[r2SCAN] Ga6N3P2As [C222], silicon at the phosphorus position, 1 in 4: substitution energy = 2.36 eV
[PBEsol] Nb5WC2N4 [P3m1], P substituting for N (site 4 of 4), 1 in 16: substitution energy = 2.96 eV
[HSE06] Sc3Mg5 [Cmmm], zirconium at the scandium position (14-fold site), 1 in 12: substitution energy = 0.36 eV
[HSE06] TaMo3 [P4/mmm], Pb substituting for Mo (site 1 of 4), 1 in 24 (remark: doubtful): substitution energy = 2.69 eV
[r2SCAN] PtAu3 [Pmm2], Ni substituting for Au (site 1 of 3), 1 in 24: substitution energy = 0.40 eV
[r2SCAN] Ga3PdCa3Ge2 [P31m], silicon at the germanium position, 1 in 6: substitution energy = 0.38 eV
[r2SCAN] Heusler Co2MnSi, chromium at the cobalt position, 1 in 16 (remark: doubtful): substitution energy = 0.45 eV
[r2SCAN] calcium orthostannate [Pbam], iridium at the tin position, 1 in 4: substitution energy = 3.47 eV
[r2SCAN] Cr4Nb4CN3 [Amm2], sulfur at the nitrogen position (site 2 of 2), 1 in 6: substitution energy = 3.09 eV
[MACE-MPA-0 (machine-learned potential)] AgMgCl3 [P-31m], copper at the magnesium position, 1 in 6: substitution energy = 4.25 eV
[r2SCAN] Ba5V5O14 [P-3m1], Lu substituting for Ba (9-fold site), 1 in 5 (remark: doubtful): substitution energy = 1.04 eV
[PET-OMat-S (machine-learned potential)] Zr5Cu2Al [C2/m], Si substituting for Al, 1 in 4: substitution energy = -0.43 eV
[BLYP] yttrium orthovanadate [I4_1/amd], selenium at the vanadium position, 1 in 6 (remark: doubtful: it includes the strain energy of another functional's geometry): substitution energy = 10.23 eV
[TM] PdRb2F5 [P4/mmm], bromine at the fluorine position (6-fold site), 1 in 20 (remark: doubtful: it includes the strain energy of another functional's geometry): substitution energy = 2.45 eV
[TPSS] Al5W [P6_322], molybdenum at the tungsten position, 1 in 6 (remark: doubtful: it includes the strain energy of another functional's geometry): substitution energy = -0.52 eV
[MACE-MPA-0 (machine-learned potential)] Cu2Ag [Cm], zinc at the copper position (site 3 of 6), 1 in 24: substitution energy = -0.35 eV